Calculations on tetragonal W₂Hf₂CaS₆ (P4/mmm) (15 GPa) with r2SCAN yield a DOS near E_F (about ±0.4 eV) of 0.354 states/eV per atom.

Calculations on orthorhombic TaSr₂ScO₆ (Pmm2) (+1.5% uniaxial strain parallel to [100]) with PET-OMat-S (machine-learned potential) yield a total energy per atom referenced to zero strain of 2.492 meV per atom and a uniaxial stress (tension positive) of 3.864 GPa.

With PBE, we obtain for SrCu2TiSe4 (Ama2) a formation energy of -0.94 eV/atom.

With PBEsol, we obtain for orthorhombic CuSe (Cmcm) ((001)-plane biaxial strain: -1.6%) a maximum first-shell bond length around selenium of 2.446 Å.

Calculations on tetragonal CdFeNa₂As₂ (P-4m2) (spin polarization neglected) with PBEsol yield a DOS near E_F (about ±0.4 eV) of 1.052 states/eV per atom and an energy relative to the ferromagnetically initialized state of 690.3 meV per Fe atom.

With PBEsol, we obtain for cubic TiYS₃ (Pm-3m) an atomic volume of 19.6 Å³/atom.

Calculations on In4PAs3 (R3m) with PBE yield a formation energy of -0.23 eV/atom.

With PET-OMAD-S (machine-learned potential), we obtain for orthorhombic VTiW₂Se₈ (Cmm2) an atomic volume of 20.9 Å³/atom.